Cs4P3 [Cmcm, no. 63] / r2SCAN+rVV10 shifted to the HSE06 gap / direct absorption coefficient at 589 nm: 7.4 per μm
Heusler Rh2NiSn / DFT-r2SCAN / electronic density of states N(EF) with SO coupling: 0.53 per eV per atom
Ni6RhPt [P4/mmm] / r2SCAN + spin-orbit coupling / local orbital moment on Rh for spin quantisation along the c axis: 0.067 Bohr magnetons / local orbital moment on Pt for spin quantisation along the c axis: 0.126 Bohr magnetons / orbital contribution to the Rh magnetic moment with spins oriented along the a axis: 0.067 Bohr magnetons
Ba2Sc2(B2O5)(BO3)2 [C2/c], Mg on Sc's site, site 4a at 0 0 0, in the growth that favours it most / r2SCAN with HSE06 band edges (remark: further charges may be stable) / defect formation energy at mid-gap: -0.24 eV
Sr3CrTa2O9 [P-3m1, no. 164] / DFT-r2SCAN / Dsw: 1190 meV Å² / exchange stiffness: 5.0 pJ/m
TiSnO3 [P2_1/m, no. 11], Nb on the Ti site (Nb(Ti)), growth conditions most conducive to defect formation / r2SCAN+rVV10 with HSE06 band edges / formation energy at the VBM for charge state +1: -1.14 eV / formation energy at the VBM for charge state 0: 1.22 eV / formation energy at the VBM for charge state -1: 3.81 eV
GaSe on Bi2Te2S / HSE06 with a spin-orbit shift / calculated band gap of Bi2Te2S: 0.576 eV / calculated band gap of GaSe: 2.983 eV
Sr5Ge2Sb [I4/mcm, no. 140] / DFT-r2SCAN / convex hull distance ΔE_hull: 0.0 meV/atom / cohesive energy: 3.28 eV/atom / spin-orbit-corrected formation energy per atom: -0.874 eV/atom
La3IrAu [P-1, no. 2], 193Ir Mössbauer spectrum / DFT-r2SCAN / Mössbauer quadrupole splitting of iridium: -2.23 mm/s / Ir-site Vzz: -13.7 ×10²¹ V/m² / asymmetry parameter of the electric field gradient at Ir: 0.61
Sc4PtZn3 [P4/mmm, no. 123] / DFT-r2SCAN / Pt-site Vzz: -9.60 ×10²¹ V/m² / asymmetry parameter of the electric field gradient at Pt: 0.00
naldrettite (Pd2Sb) / HSE06 + spin-orbit coupling / undoped Seebeck coefficient α at 300 K (scattering rate ∝ DOS): -4 μV K⁻¹ / undoped Seebeck coefficient α at 600 K (scattering rate ∝ DOS): -9 μV K⁻¹
Y6SeO12 [R-3, no. 148], Hf on the Y site (Hf(Y)), chemical potentials set by the host's decomposition products / r2SCAN with HSE06 band edges (remark: further charges may be stable) / formation energy at the VBM for charge state +1: -1.38 eV
quadruple perovskite PrCu3Mn4O12 / DFT-r2SCAN / TC (4f magnetic moments excluded): 299 K / magnetic ordering temperature in the mean-field approximation with 4f moments omitted: 340 K / Curie–Weiss temperature excluding 4f moments: 340 K / magnon bandwidth W: 87 meV / Dsw: 333 meV Å² / exchange stiffness: 6.8 pJ/m
RbAuI2Br6 [P-1, no. 2] / r2SCAN+rVV10 / Au-site Vzz: -6.41 ×10²¹ V/m² / asymmetry parameter of the electric field gradient at Au: 0.45
amorphous Ni62Ti38 / DFT-r2SCAN (remark: a learned potential made the glass; the density missed its lab check) / elastic modulus: 115.573 GPa / mean coordination by solid-angle shells: 12.310 / mean bond length by solid-angle shells: 2.619 Å
zincblende Ge0.5Si0.5, Al in an interstitial position (Al(i)) / DFT-HSE06 (remark: further charges may be stable) / trap level Et − Ev (+/0): 1.08 eV / trap depth Ec − Et (+/0): 0.02 eV
Rb2HgIn2I6 [P-1, no. 2] / r2SCAN+rVV10 / magnitude of the Hg quadrupole coupling constant: 584 MHz / highest ν_NQR(Hg): 293 MHz
LaYCu2O2S2 [P4mm, no. 99] / r2SCAN + spin-orbit coupling / Seebeck coefficient at zero doping and T = 900 K: -616 μV K⁻¹
SrGaF6 [Fm-3m, no. 225] / DFT-HSE06 / calculated energy band gap: 0.72 eV
TiMnCu4Zn2 [P4/mmm, no. 123] / r2SCAN + spin-orbit coupling / magnetocrystalline anisotropy constant: -0.18 MJ/m³ / magnetocrystalline anisotropy (MCA): -0.12 meV per magnetic atom
La5Co [C2/m] / DFT-r2SCAN / Co-site Vzz: -7.20 ×10²¹ V/m² / asymmetry parameter of the electric field gradient at Co: 0.12 / magnitude of the Co quadrupole coupling constant: 73.1 MHz / highest ν_NQR(Co): 15.6 MHz
SmPdHg [P-62m, no. 189] / DFT-r2SCAN / Hg-site Vzz: 6.05 ×10²¹ V/m² / asymmetry parameter of the electric field gradient at Hg: 0.59 / magnitude of the Hg quadrupole coupling constant: 56.6 MHz / highest ν_NQR(Hg): 29.9 MHz
LiPb2CeSe4 [P2/m, no. 10] / r2SCAN+rVV10 / Li-site Vzz: 0.017 ×10²¹ V/m² / asymmetry parameter of the electric field gradient at Li: 0.63 / magnitude of the Li quadrupole coupling constant: 0.016 MHz / highest ν_NQR(Li): 0.009 MHz
film of AlInAs2(001) [zincblende (100)] on rhombohedral GeTe(11-20) / r2SCAN+rVV10 with HSE06 band edges (remark: this method missed its lab check) / electron barrier from GeTe into AlInAs2: -0.12 eV
BaGd2PtO5 [P4/mbm, no. 127] / r2SCAN + spin-orbit coupling / local orbital moment on Gd for spin quantisation along the c axis: 0.016 Bohr magnetons / orbital contribution to the Gd magnetic moment with spins oriented along the a axis: 0.017 Bohr magnetons
CsHgF2 [P2_1/c, no. 14] / DFT-r2SCAN / Hg-site Vzz: -39.8 ×10²¹ V/m² / asymmetry parameter of the electric field gradient at Hg: 0.31
TiGeO4 [P2_1/c, no. 14], Nb on the Ti site (Nb(Ti)), growth conditions most conducive to defect formation / r2SCAN with HSE06 band edges (remark: further charges may be stable) / formation energy at the VBM for charge state +1: -2.35 eV / formation energy at the VBM for charge state 0: 0.53 eV / formation energy at the VBM for charge state -1: 4.69 eV
Zr2IrPdCu2Al2 [P-4m2, no. 115] / DFT-r2SCAN / Ir-site Vzz: 3.16 ×10²¹ V/m² / asymmetry parameter of the electric field gradient at Ir: 0.00
tungstenite (WS2) [P6_3/mmc, no. 194], P on the W site (P(W)), growth conditions most conducive to defect formation / r2SCAN+rVV10 with HSE06 band edges (remark: further charges may be stable) / defect formation energy at mid-gap: 2.83 eV
Ba6SnNb4O18 [R-3m, no. 166], La on the Ba site (La(Ba)), Wyckoff 6c, x = 0, y = 0, z = 0.09, in the chemical potential limit that most favors the defect / r2SCAN with HSE06 band edges (remark: further charges may be stable) / formation energy at the VBM for charge state +1: -2.91 eV / formation energy at the VBM for charge state 0: 1.19 eV
TaNiP2 [Pnma, no. 62], free holes / r2SCAN + spin-orbit coupling (remark: The undoped crystal's own electrons and holes change the coefficient by 10 μV/K or more up to 10²¹ per cm³ at 300 K, up to 10²¹ at 600 K and up to 10²¹ at 900 K, and the second set's often at heavier doping and lower temperature too. Those values hang on the overlap, and on giving electrons and holes the same relaxation time. r2SCAN can close a real gap) / thermoelectric power at 600 K and a carrier density of 1e+18 cm⁻³: 8 μV K⁻¹ / thermoelectric power at 600 K and a carrier density of 1e+19 cm⁻³: 8 μV K⁻¹ / thermoelectric power at 600 K and a carrier density of 1e+20 cm⁻³: 8 μV K⁻¹ / thermoelectric power at 600 K and a carrier density of 1e+21 cm⁻³: 7 μV K⁻¹
Li4Ca(BO3)2 [Pnnm], electrons / HSE06 + spin-orbit coupling / thermoelectric power at 300 K and a carrier density of 1e+21 cm⁻³: -22 μV K⁻¹